Crystal	Symmetry	Functional	a-axis lattice constant [Å]	c [Å]
Cu2AlGaS4	I-4	r²SCAN	5.308	10.49